Compound, Space group, Case, Functional, Principal ¹⁷O hyperfine value (smallest in size) [MHz], Principal ¹⁷O hyperfine value (middle in size) [MHz], Principal ¹⁷O hyperfine value (largest in size) [MHz], Core-polarization part of the isotropic ¹⁷O hyperfine coupling [MHz]
monoclinic HfO2, "P2_1/c, #14", "Lu on the Hf site complexed with Ti on the Hf site, charge +1, spin 1, about C1 symmetry, nucleus: O with 3 Hf at 2.03 to 2.16 Å, 4.04 Å from the atom with the most spin", HSE, -0.29, -0.99, -18.5, 5.18
orthorhombic Si2N2O, "Cmc2_1, #36", "F on the O site complexed with antisite N on the O sublattice, charge +1, spin 1/2, about Cs symmetry, nucleus: O with 2 Si at 1.62 to 1.63 Å, 5.18 Å from the atom with the most spin, mean of 2 alike", HSE, -1.76, -1.81, -2.95, 0.23